RuTi3Sc2Li2O12 (P1) was studied in r²SCAN, where its density equals 4.375 g/cm³, its mean distance to the nearest neighbour equals 1.924 Å, its lattice constant a equals 5.086 Å, its lattice constant b equals 5.353 Å, its lattice constant c equals 7.535 Å and its mean distance from Ti to its 6 nearest neighbours equals 1.976 Å.
Within HSE, a silver substitutional on copper (Ag(Cu)) (site 2 of 3) in intermetallic TiCu3Zn4 (P4/mmm) (1 out of 12) is found to have a density of states within about 0.4 eV of the Fermi level of 0.402 states/eV per atom.
a (110)-oriented intermetallic CaYAgAl surface (F-43m) (10.2-Å-thick slab) was studied in r²SCAN, where its surface energy equals 0.91 J/m².
La5Pb2O12 (lanthanum lead oxide) (C2/m) was studied in MACE-MPA-0 (machine-learned potential), where its shear modulus (Hill average) equals 39.32 GPa, its Young's modulus (Hill average) equals 106.1 GPa, its Poisson's ratio (Hill average) equals 0.349, its longitudinal speed of sound in a polycrystal equals 4.991 km/s, its transverse speed of sound in a polycrystal equals 2.403 km/s and its elastic Debye temperature equals 314.7 K.